crystal, case, theory, remark, total energy referenced to the AbA BaB-stacked structure [meV per unit cell], perpendicular distance between facing atomic planes of neighbouring layers [angstrom]
antiparallel bilayer of H-WTe2 midway between AbA BaB and AbA CbC stacking, "sites lettered from the bottom, anions in capitals", rev-vdW-DF2, not checked against measurements; sensitive to the choice of valence shells, 43.31, 3.636